Simulation summary

Q: What does r2SCAN meta-GGA give for Pt at the Σ13 (431)[-111] symmetric tilt grain boundary in bcc Mo (most stable site, one solute atom per 1.01 nm²)?
A: The minimum Pt-Mo distance from the solute is 2.53 angstrom, the net atomic charge of the Pt solute (Bader) is -1.48 e and the site volume of the Pt solute from Voronoi tessellation is 15.9 Å^3.